Computed values

- Cu2Zn2F7 (copper zinc fluoride) [No. 12], on the lattice of Ag2Zn2F7: PBEsol magnetic moment 0.1 μB per atom
- intermetallic Zr3IrCo2 [No. 164], on the lattice of Ti3IrCo2: r2SCAN (remark: doubtful) magnetic moment 0.4 μB per atom
- intermetallic MnFeCoPt [No. 119], on the lattice of MnFeCoNi: TM magnetic moment 0.9 μB per atom
- ZrRu2N (zirconium ruthenium nitride) [No. 129]: r2SCAN magnetic moment 0.3 μB per atom
- CrRh2Te4 (chromium rhodium telluride) [No. 12]: HSE12s magnetic moment 0.6 μB per atom
- Fe2Rh8Zn2SnPb3 [No. 139], -1.6% uniaxial strain along [001]: PBEsol magnetic moment 0.5 μB per atom
- Ta3Cr3C2N4 [No. 156]: TPSS magnetic moment 0.6 μB per atom
- Cu3Au-type PtNi3, +1.2% shear strain between [110] and [001]: LDA magnetic moment 0.5 μB per atom; vs measured: unstrained PtNi3 (Cu3Au type, Pm-3m): saturation moment per atom 0.415 μB (0 K, ordered state)
- intermetallic FePt4Ni4 [No. 139]: PBEsol magnetic moment 0.8 μB per atom
- ZrV3S5Te3 [P3m1], on the lattice of ZrMo3S5Te3: SCAN+rVV10 magnetic moment 0.3 μB per atom
- V2SSe3 [No. 31], +3% biaxial strain in the (001) plane, other dimensions held: rev-vdW-DF2 magnetic moment 0.2 μB per atom
- C4H10Br2CuN10 [No. 2], at 8 GPa: HSEsol magnetic moment 0.0 μB per atom
- intermetallic CoPd3 [No. 129]: optB88-vdW magnetic moment 0.6 μB per atom; vs measured: CoPd3 (phase not stated): saturation moment per atom 0.85 μB (extrapolated to 0 K and infinite field, magnetic induction)
- VGaF3 (vanadium gallium fluoride) [No. 221]: PBEsol magnetic moment 0.0 μB per atom
- cesium hexafluoroosmate(V) [No. 166]: TPSS magnetic moment 0.4 μB per atom
- intermetallic AgFeIr2 [No. 225]: PBEsol+SOC magnetic moment 0.9 μB per atom